Simulation summary

Task: estimate the r2SCAN meta-GGA result for Ti₃Nb₂In₂ (space group C2/m).
Answer: magnetic moment per atom 0.08 μ_B/atom

Q: What does r2SCAN meta-GGA give for Yb₂S₃ (space group Pnma)?
A: The magnetic moment per atom is 0.00 μ_B/atom.